Calculated properties

| formula | symmetry | theory | total magnetic moment per atom [μB/atom] |
|---|---|---|---|
| CrZn3Tl2Se4 | P-4m2 | rev-vdW-DF2 | 0.41 |
| SbVSe4 | P-6m2 | PBE+D3(BJ) | 0.15 |